{"formula": "θ-alumina(100)", "case": "22.9 Å thin film", "xc": "DFT (r2SCAN)", "electron affinity χ [eV]": 1.96, "observed": "Al2O3 (amorphous): electron affinity 3 eV"}
{"formula": "BPC2", "sg": "P2221", "case": "(110) surface, 5.7 Å film", "xc": "vdW-DF-cx", "electron affinity χ [eV]": 4.60}